PtZn3Zr (space group P2_1/m) / r2SCAN meta-GGA / mean Bader charge on zirconium atoms 1.58 e / mean Bader charge on platinum atoms -1.16 e / mean Bader charge on zinc atoms -0.14 e
HfInSc3 (space group P2_1/m) / r2SCAN meta-GGA / computed Eg^SOC 0.00 eV
CrCu2S8Ti3 (space group R-3m) / r2SCAN meta-GGA / formation energy from the elements -1.25 eV per atom
PtRh2V (space group P4/mmm) / r2SCAN with spin–orbit coupling / magnetocrystalline anisotropy coefficient -1.36 MJ/m³ / magnetocrystalline energy -0.47 meV per magnetic atom